{"formula": "initially bare bixbyite Y2O3(111), after adsorbing 1.5 HBr per nm²", "case": "1.94 nm² cell", "xc": "r²SCAN+rVV10", "surface-modification-induced change in vacuum level relative to the electrostatic potential at the slab center [eV]": 0.32}
{"formula": "(0001)-oriented GaN with NH2 (θ = 0.75) and NH3 (θ = 0.25) on separate top Ga atoms, after Br-for-NH2 substitution at an areal density of 1.0 × 10¹⁴ cm⁻²", "case": "1.05 nm² cell", "xc": "rev-vdW-DF2//r²SCAN+rVV10", "remark": "the polar slab has an unscreened field", "surface-modification-induced change in vacuum level relative to the electrostatic potential at the slab center [eV]": 0.33}
{"formula": "hydroxylated monoclinic ZrO2(001), with 7.5 bridging OH per nm², after replacing 7.5 OH per nm² by Br", "case": "1.07 nm² cell", "xc": "RPBE//r²SCAN+rVV10", "surface-modification-induced change in vacuum level relative to the electrostatic potential at the slab center [eV]": 0.98}
{"formula": "4H-SiC(11-20) + 11.2 HCl/nm² (adsorbed on the bare surface)", "case": "1.07 nm² cell", "xc": "RPBE//r²SCAN+rVV10", "remark": "a rebuilt layer, which a real surface needn't reach; r2SCAN+rVV10 missed its lab check on level shifts", "surface-modification-induced change in vacuum level relative to the electrostatic potential at the slab center [eV]": 0.85}
{"formula": "Ge(111), with one H on each top Ge atom, after adsorbing 0.8 O per nm²", "case": "1.25 nm² cell", "xc": "rev-vdW-DF2//r²SCAN+rVV10", "remark": "r2SCAN+rVV10 missed its lab check on level shifts", "surface-modification-induced change in vacuum level relative to the electrostatic potential at the slab center [eV]": 0.06}
{"formula": "a rearranged form of fluorinated hexagonal La2O3(0001), with F, after replacing 1.7 O per nm² by 2 F each", "case": "1.20 nm² cell", "xc": "HSE06//r²SCAN+rVV10", "surface-modification-induced change in vacuum level relative to the electrostatic potential at the slab center [eV]": 0.34}
{"formula": "initially unpassivated In0.5Ga0.5As(110) with chlorine adsorbed to an areal density of 16.5 atoms/nm²", "case": "1.46 nm² cell", "xc": "rev-vdW-DF2//r²SCAN+rVV10", "remark": "a rebuilt layer, which a real surface needn't reach; r2SCAN+rVV10 missed its lab check on level shifts; the alloy is an ordered stand-in", "surface-modification-induced change in vacuum level relative to the electrostatic potential at the slab center [eV]": 1.92}
{"formula": "initially bare rutile SnO2(110), after adsorbing 3.1 HBr per nm²", "case": "1.29 nm² cell", "xc": "HSE06//r²SCAN+rVV10", "remark": "sensitive to the slab's thickness", "surface-modification-induced change in vacuum level relative to the electrostatic potential at the slab center [eV]": -0.14}